{"formula": "ZnBe3Te4", "sg": "C2", "case": "(210) surface", "xc": "r2SCAN", "surface formation energy [J m-2]": 0.40}
{"formula": "Al3SiS6 (11-22)", "sg": "P-6, No. 174", "xc": "r2SCAN", "remark": "perhaps lowered by a distortion", "surface formation energy [J m-2]": 0.35}
{"formula": "lanthanum nickel nitride LaNiN", "sg": "P42/mmc, No. 131", "case": "(102) slab, NSP calculation", "xc": "r2SCAN", "surface formation energy [J m-2]": 1.23}
{"formula": "cesium dysprosium bismuth sulfide Cs4Dy3BiS8", "sg": "R-3m, No. 166", "case": "(01-12) slab", "xc": "r2SCAN", "surface formation energy [J m-2]": 0.33}